Calculated properties

* BaIn₂Te₄ in Cccm, compare: elements: RPBE RPBE equilibrium volume 42.23 Å^3/atom, RPBE formation energy -0.810 eV/atom